Calculated properties

## AgLi2PS4 in I-42m, #121, shear strain of +2.25% between the [100] and [001] directions
r2SCAN meta-GGA results
strain energy: 0.603 meV/atom
shear stress: 0.430 GPa

## zinc aluminate spinel in Fd-3m, #227, -1% equibiaxial strain in (001)
r2SCAN meta-GGA results
strain energy: 1.884 meV/atom
⟨σ_∥⟩ (tension positive): -3.029 GPa